{"compound": "AbA–BcB–CaC–BcB stacking configuration of 4-layer WS2", "system": "stacking notation starts at the bottom, capitals mark anions", "method": "rev-vdW-DF2", "remark": "not checked against measurements", "interlayer distance between the facing atomic planes of layers 1 and 2 from the bottom [Å]": 3.051, "interlayer distance between the facing atomic planes of layers 2 and 3 from the bottom [Å]": 3.050, "interlayer distance between the facing atomic planes of layers 3 and 4 from the bottom [Å]": 3.051}
{"compound": "4-layer stack of H-MoTe2 in AbA CaC AbA BaB stacking", "system": "stacking notation starts at the bottom, capitals mark anions", "method": "optB86b-vdW", "remark": "not checked against measurements", "interlayer distance between the facing atomic planes of layers 1 and 2 from the bottom [Å]": 3.452, "interlayer distance between the facing atomic planes of layers 2 and 3 from the bottom [Å]": 3.454, "interlayer distance between the facing atomic planes of layers 3 and 4 from the bottom [Å]": 3.406}
{"compound": "a 5-layer stack of WSe2 in AbA CaC BcB CbC BcB stacking", "system": "sites lettered from the bottom, anions in capitals", "method": "r²SCAN+rVV10", "interlayer distance between the facing atomic planes of layers 1 and 2 from the bottom [Å]": 3.280, "interlayer distance between the facing atomic planes of layers 2 and 3 from the bottom [Å]": 3.273, "interlayer distance between the facing atomic planes of layers 3 and 4 from the bottom [Å]": 3.260, "interlayer distance between the facing atomic planes of layers 4 and 5 from the bottom [Å]": 3.267}
{"compound": "AbA BcB CbC BcB polytype of 4-layer MoSe2", "system": "stacking notation starts at the bottom, capitals mark anions", "method": "r²SCAN+rVV10", "interlayer distance between the facing atomic planes of layers 1 and 2 from the bottom [Å]": 3.252, "interlayer distance between the facing atomic planes of layers 2 and 3 from the bottom [Å]": 3.248, "interlayer distance between the facing atomic planes of layers 3 and 4 from the bottom [Å]": 3.255}
{"compound": "3-layer stack of BN in Ab Ca Ac stacking", "system": "stacking notation starts at the bottom, capitals mark anions", "method": "rev-vdW-DF2", "remark": "not checked against measurements", "interlayer distance between the facing atomic planes of layers 1 and 2 from the bottom [Å]": 3.270, "interlayer distance between the facing atomic planes of layers 2 and 3 from the bottom [Å]": 3.286}
{"compound": "a stack of MoSe2, WSe2 and WSe2 (bottom to top) in AbA BaB CbC stacking", "system": "sites lettered from the bottom, anions in capitals, strained to a common lattice", "method": "LDA", "remark": "not checked against measurements", "interlayer distance between the facing atomic planes of layers 1 and 2 from the bottom [Å]": 3.056, "interlayer distance between the facing atomic planes of layers 2 and 3 from the bottom [Å]": 3.084}
{"compound": "3-layer stack of WSi2N4 in AbBcBbA BcCaCcB CbBaBbC stacking", "system": "stacking notation starts at the bottom, capitals mark anions", "method": "r²SCAN+rVV10", "interlayer distance between the facing atomic planes of layers 1 and 2 from the bottom [Å]": 2.994, "interlayer distance between the facing atomic planes of layers 2 and 3 from the bottom [Å]": 2.896}
{"compound": "a 5-layer stack of MoS2 in AbA CaC AcA BaB AbA stacking", "system": "sites lettered from the bottom, anions in capitals", "method": "LDA", "remark": "not checked against measurements", "interlayer distance between the facing atomic planes of layers 1 and 2 from the bottom [Å]": 2.896, "interlayer distance between the facing atomic planes of layers 2 and 3 from the bottom [Å]": 2.928, "interlayer distance between the facing atomic planes of layers 3 and 4 from the bottom [Å]": 2.898, "interlayer distance between the facing atomic planes of layers 4 and 5 from the bottom [Å]": 2.926}
{"compound": "3-layer stack of GaS in AbbA BccB AbbA stacking", "system": "stacking notation starts at the bottom, capitals mark anions", "method": "rev-vdW-DF2", "remark": "not checked against measurements", "interlayer distance between the facing atomic planes of layers 1 and 2 from the bottom [Å]": 3.124, "interlayer distance between the facing atomic planes of layers 2 and 3 from the bottom [Å]": 3.124}
{"compound": "a 4-layer stack of InSe in AbbA BccB CbbC BccB stacking", "system": "sites lettered from the bottom, anions in capitals", "method": "LDA", "remark": "not checked against measurements", "interlayer distance between the facing atomic planes of layers 1 and 2 from the bottom [Å]": 2.871, "interlayer distance between the facing atomic planes of layers 2 and 3 from the bottom [Å]": 2.949, "interlayer distance between the facing atomic planes of layers 3 and 4 from the bottom [Å]": 2.949}
{"compound": "a stack of α-In2Se3-type Ga2Se3 (fourfold side up), α-In2Se3-type Ga2Se3 (fourfold side up) and α-In2Se3-type Ga2Se3 (fourfold side down) (bottom to top) in AcBbA BaCcB CaAbC stacking", "system": "sites lettered from the bottom, anions in capitals", "method": "rev-vdW-DF2", "remark": "not checked against measurements; rough, as the gap is nearly or fully closed", "interlayer distance between the facing atomic planes of layers 1 and 2 from the bottom [Å]": 3.212, "interlayer distance between the facing atomic planes of layers 2 and 3 from the bottom [Å]": 3.211}
{"compound": "stack of MoS2, MoS2 and WS2 (bottom to top) in AbA BcB AbA stacking", "system": "stacking listed bottom to top, anions in uppercase, layers strained to a common in-plane lattice constant", "method": "r²SCAN+rVV10", "remark": "not checked against measurements", "interlayer distance between the facing atomic planes of layers 1 and 2 from the bottom [Å]": 3.102, "interlayer distance between the facing atomic planes of layers 2 and 3 from the bottom [Å]": 3.116}